Computed values

r²SCAN gives a Zn atom (bonded to 4 O; 3.09 Å from the defect) at an O vacancy with one H 4.1 Å away (charge -1; as H on metal; the missing O was bonded to 1 In and 3 Zn; the metals nearest to the vacant site are In at 1.4 Å, Zn at 1.8 Å, Zn at 2.1 Å, Zn at 2.7 Å and Zn at 3.3 Å) in non-crystalline In-Zn oxide of metal composition In:Zn = 1:3 (remark: not checked against measurements; a learned potential made the glass; it may ionize in a larger cell; metals trap two of the electrons, and in HSE06 such forms are almost never as stable as charge +1; without the cell's charged background, about 0.2 eV higher per unit of positive charge; with the core hole its sign may differ) a ΔE$_B$(Zn 1s, initial state) with respect to the pristine-film Zn average of -0.40 eV and a Zn 1s binding energy shift without final-state effects, relative to the same atom in the absence of the defect of -0.34 eV. r2SCAN+rVV10 gives a single C atom adsorbed on clean GaAs(110) (remark: this method missed its lab check on barriers; the adatom is metastable, as it's lower once it enters or rearranges the surface; it may sink or react before it hops; assumes that the spin changes freely along the path) a ΔE$_{hop}$, easy direction of 0.935 eV and a second-lowest directional hopping barrier for surface diffusion of 2.084 eV. PBE0-D3(BJ)/SMD//B3LYP-D4 gives the aqueous cleavage of the Ga-O bond of Ga(OH)2(H2O)-OZn(OH)(H2O)2 (a cluster model of an oxide of In, Ga, Zn or Sn, such as IGZO or ITO) by HF2⁻ (3 further explicit waters, etchant at 1 mol/L, a path on which the metal first binds the new group) (remark: this method missed its lab check; includes the metal's uptake of water; the metal may hold too few waters; forms with a further bridge, which can be much lower, were left out) a relative Gibbs energy of the post-reaction complex (25 °C, separated reactants as zero) of -11.0 kJ mol⁻¹. RPBE on rescaled r2SCAN geometries gives a pair of substitutional ruthenium atoms on the Al sublattice of Al [No. 225] (108-site supercell, 4.03 Å apart, on lattice sites 3.99 Å apart, sharing 4 host neighbours) (remark: the same calculation in r2SCAN missed its lab check on indium's pairs in Cu and Ag; the interaction reaches far, so further shells and periodic images may matter; may not be converged with the k-mesh) an E$_{bind}$ (> 0 attractive, < 0 repulsive) of -0.001 eV.